{"compound": "Sc₄HfZr", "space_group": "C2/c, #15", "method": "r2SCAN", "total spin magnetic moment with spin-orbit coupling [μB per formula unit]": 1.66}
{"compound": "HfZrPt", "space_group": "Fmmm", "method": "r2SCAN", "total spin magnetic moment with spin-orbit coupling [μB per formula unit]": 0.11}
{"compound": "VIr2Pd", "space_group": "Amm2", "method": "r2SCAN", "total spin magnetic moment with spin-orbit coupling [μB per formula unit]": 0.05}
{"compound": "Fe₃Pt₆Cu", "space_group": "P2₁/m, #11", "method": "r2SCAN", "total spin magnetic moment with spin-orbit coupling [μB per formula unit]": 11.64}
{"compound": "Ti₃WGa₂", "space_group": "P4/mmm, #123", "method": "r2SCAN", "total spin magnetic moment with spin-orbit coupling [μB per formula unit]": 0.63}
{"compound": "Zr4AuSnC2", "space_group": "P-6m2", "method": "r2SCAN", "total spin magnetic moment with spin-orbit coupling [μB per formula unit]": 0.57}
{"compound": "La₁₀Si₃Sb₃", "space_group": "P6̄2m, #189", "method": "r2SCAN", "total spin magnetic moment with spin-orbit coupling [μB per formula unit]": 6.35}
{"compound": "Tl₃Pb₂Br₈", "space_group": "C2/m, #12", "method": "r2SCAN+rVV10", "total spin magnetic moment with spin-orbit coupling [μB per formula unit]": 0.96}
{"compound": "K₂AgPa₂Se₆", "space_group": "C2/c, #15", "method": "r2SCAN+rVV10", "total spin magnetic moment with spin-orbit coupling [μB per formula unit]": 0.82}
{"compound": "Tl₂Fe₂Br₇", "space_group": "Cm, #8", "method": "r2SCAN+U+rVV10", "total spin magnetic moment with spin-orbit coupling [μB per formula unit]": 0.99}
{"compound": "Ba₆Sb₂NSe", "space_group": "P2₁/c, #14", "method": "r2SCAN+rVV10", "total spin magnetic moment with spin-orbit coupling [μB per formula unit]": 0.97}
{"compound": "Ba6Pt2PI3", "space_group": "C2/m", "method": "r2SCAN+rVV10", "total spin magnetic moment with spin-orbit coupling [μB per formula unit]": 0.00}
{"compound": "RhNb5Te12", "space_group": "C2/m", "method": "r2SCAN+rVV10", "total spin magnetic moment with spin-orbit coupling [μB per formula unit]": 1.06}
{"compound": "MgTa₃Ru₄", "space_group": "Pmmm, #47", "method": "r2SCAN", "total spin magnetic moment with spin-orbit coupling [μB per formula unit]": 0.06}
{"compound": "Nb₆PtAl", "space_group": "Pm3̄, #200", "method": "r2SCAN", "total spin magnetic moment with spin-orbit coupling [μB per formula unit]": 0.00}
{"compound": "Ti5AuZn6", "space_group": "Immm", "method": "r2SCAN", "total spin magnetic moment with spin-orbit coupling [μB per formula unit]": 0.98}